{"formula": "gas-phase reaction SiMe3(NHSiMe3) + NH3 → SiMe2(NH2)(NHSiMe3) + CH4", "xc": "ωB97M-V//PBE0-D3(BJ) in PySCF", "remark": "not checked against measurements; the barrier from the reactants' complex may be much higher", "activation enthalpy at 298 K (one step, from separated reactants) [kJ/mol]": 201.7}
{"formula": "Al–acac bond scission (Al(acac)(CH3)* → Al(CH3)* + acac*) over Al/Ir-terminated IrAl(110)", "case": "acac: acetylacetonate", "xc": "rev-vdW-DF2", "remark": "the saddle has no imaginary mode on a rigid slab; the surface itself rearranges; DFT didn't follow the whole path", "Al-O distance in the transition state (breaking bond) [Å]": 2.77, "net Bader charge on the adsorbate in the transition state [e]": -0.64, "zero-point correction to the forward barrier [eV]": -0.04}
{"formula": "a free-standing (111) film of 5 cation layers cut from polar orthorhombic (Pca21) ZrO2", "case": "polar axis c, in-plane lattice relaxed, with areas as cut, with 1 × (OH⁻ added on the positive face and H⁺ added on the negative face) per 46 Å² cell", "xc": "one-shot HSE06 on r2SCAN+rVV10 orbitals and geometries", "remark": "not checked against measurements; sensitive to the arrangement of H; the k-mesh can miss a band edge", "ionisation energy (polarization's positive face) [eV]": 7.15, "ionisation energy (polarization's negative face) [eV]": 7.18, "electron affinity (polarization's positive face) [eV]": 1.70, "electron affinity (polarization's negative face) [eV]": 1.74, "calculated band gap (counting any surface states) [eV]": 5.5}
{"formula": "one Ni atom on suspended single-layer 1T-HfSe2 with a closest-spaced pair of V_Se, one per face", "case": "at the relaxed adatom position", "xc": "r2SCAN+rVV10", "Bader charge of Ni [e]": -0.74, "shortest Ni-Se distance [Å]": 2.37, "shortest Ni-Hf distance [Å]": 2.50}
{"formula": "P at the Σ9 symmetric tilt GB in bcc Mo with boundary plane (114) and tilt axis [1-10]", "case": "areal solute density 1.19 atoms/nm²", "xc": "GGA-PBEsol", "remark": "the same calculation in r2SCAN missed its lab check", "segregation energy from its most stable site in bulk Mo (negative if bound) (most stable site) [eV]": -1.97}
{"formula": "In-Ga-Zn oxide (amorphous, 2:1:2 metal atomic ratio)", "case": "O atom (bonded to 3 In and 1 Zn; 2.90 Å from the defect) at an O vacancy (charge +2; the missing O was bonded to 3 In and 1 Zn; nearest metals In at 2.1 Å, Zn at 2.1 Å, In at 2.3 Å, In at 2.7 Å and In at 3.3 Å)", "xc": "r²SCAN", "remark": "not checked against measurements; a learned potential made the glass; without the cell's charged background, about 0.2 eV higher per unit of positive charge; with the core hole its sign may differ", "initial-state O 1s binding-energy shift (relative to its element's mean in the defect-free film) [eV]": 0.57, "initial-state O 1s binding-energy shift (relative to the same atom without the defect) [eV]": 0.46}
{"formula": "gaseous ZrBr2", "case": "name: zirconium dibromide", "xc": "binary-encounter-Bethe (BEB) theory on Hartree-Fock orbitals with an ωB97M-V threshold", "remark": "not checked against measurements; its ionization threshold is unsure; Hartree-Fock's electronic state may differ from DFT's", "peak total electron-impact ionization cross section [Å²]": 12.9, "electron energy at the peak of the ionization cross section [eV]": 60}
{"formula": "single Au atom on a pristine 2D GaSe sheet, one monolayer thick and freestanding", "case": "adatom at its adsorption site, supercell with 64 sheet atoms", "xc": "r2SCAN+rVV10", "highest filled level relative to the vacuum (on the atom's side) [eV]": -5.07, "lowest empty level relative to the vacuum (on the atom's side) [eV]": -4.48}
{"formula": "In-Ga-Zn oxide (amorphous, 5:1:3 metal atomic ratio)", "case": "In atom (bonded to 6 O; 3.46 Å from the defect) at an O vacancy (charge 0; the missing O was bonded to 3 In and 1 Ga; nearest metals In at 2.0 Å, In at 2.1 Å, In at 2.3 Å, Ga at 2.6 Å and In at 3.5 Å)", "xc": "HSE06 on r2SCAN geometries", "remark": "such values missed their lab check, which had only other elements; a learned potential made the glass; it may ionize in a larger cell", "quadrupole coupling C_Q of ¹¹⁵In [MHz]": -160}
{"formula": "hydroxylated wz-ZnO(0001) with a bridging OH density of 5.6 nm⁻², after 1.8 nm⁻² of the OH were replaced by Cl", "case": "reaction OH(surface) + HCl(g) → Cl(surface) + H2O(g), surface area of 1.08 nm² per cell", "xc": "r2SCAN+rVV10", "remark": "not checked against measurements; a rebuilt layer, which a real surface needn't reach; the polar slab has an unscreened field", "mean reaction energy (from zero up to this coverage) [eV]": -1.15, "mean reaction energy (from 0.9 per nm² up to this coverage) [eV]": -1.10}
{"formula": "rutile MgF2", "sg": "P42/mnm", "case": "S-on-F substitution (S_F)", "xc": "G0W0@r2SCAN + r2SCAN relaxation energies", "remark": "the host's gap may be too narrow; not converged with the cell's size; not checked against measurements", "transition level above valence band (0/-1) [eV]": 7.63}
{"formula": "a-SiO2 with an OH site density of 4.1 sites/nm²", "case": "reaction O-[C4H12NSi]* + HfCl4 → O-HfCl3* + [C4H12NSi]Cl at a full inhibitor layer of bis(dimethylamino)dimethylsilane (bound by SiMe2(NMe2)2 + H* → SiC4H12N* + C2H7N; 2.1 per nm²), less one molecule per cell,, surface cell area 1.45 nm², p = 10 Pa", "xc": "transition-state theory on rev-vdW-DF2//r2SCAN+rVV10", "remark": "not checked against measurements; one patch of a glass that a learned potential made; the reference layer relaxed to a lower form; the slab has a lower form; with estimated vibrations", "log10 of the rate constant of the reaction from the adsorbed state in s⁻¹ (250 °C)": -3.0}
{"formula": "fluorine–thallium neutral-atom pair in isolation", "case": "lowest-energy electronic solution found", "xc": "scalar-relativistic r2SCAN", "highest occupied orbital energy (1.2 Å apart) [eV]": -2.93, "highest occupied orbital energy (1.3 Å apart) [eV]": -3.69, "highest occupied orbital energy (1.4 Å apart) [eV]": -4.44, "highest occupied orbital energy (1.5 Å apart) [eV]": -5.11, "highest occupied orbital energy (1.6 Å apart) [eV]": -5.68, "highest occupied orbital energy (1.8 Å apart) [eV]": -6.50}
{"formula": "rutile SnO2", "sg": "P42/mnm", "case": "Sb–Zn complex (Sb_Sn–Zn_Sn), charge -1, atom: O with 1 Sb at 1.94 Å, 1 Sn at 2.04 Å and 1 Zn at 2.18 Å, 1.9 Å from the defect", "xc": "r²SCAN", "Bader charge of O (ground state) [e]": -1.27, "change in the Bader charge of O (from the perfect crystal) [e]": 0.02}
{"formula": "gaseous ZrCl3(NHMe)⁺", "case": "doublet, cation of: trichloro(methylamido)zirconium", "xc": "ωB97X-D3(BJ)", "Hirshfeld charge on the Zr atom [e]": 0.78, "Hirshfeld charge on each Cl atom [e]": -0.08, "Hirshfeld charge on the methylamido ligand [e]": 0.46, "Hirshfeld spin population on the Zr atom": 0.03, "Hirshfeld spin population on each Cl atom": 0.00, "Hirshfeld spin population on the methylamido ligand": 0.94}
{"formula": "free-standing brookite TiO2(210) slab with 5 cation layers", "case": "indices in the a, b, c = 9.2, 5.4, 5.1 Å setting, adsorbate-free", "xc": "r2SCAN+rVV10", "remark": "not checked against measurements", "mean bond length of O bound to 2 cations (at the surface) [Å]": 1.83, "mean Bader charge of O bound to 2 cations (at the surface) [e]": -1.03, "mean bond length of O bound to 3 cations (at the surface) [Å]": 1.95, "mean Bader charge of O bound to 3 cations (at the surface) [e]": -1.19}